solid La(C9H19N2)(C5Me5)2 (C9H19N2 has SMILES CCC(=NC(C)C)[N-]C(C)C), molecular crystal, space group P21/c, 4 formula units per primitive cell, hypothetical packing copied from the Y analogue
functional: rev-vdW-DF2
mean La-N bond length: 2.495 Å
mean La-C bond length: 2.846 Å
shortest intermolecular carbon–hydrogen contact distance: 2.43 Å
shortest H···H contact between neighboring molecules: 2.21 Å
shortest C···C contact between neighboring molecules: 3.44 Å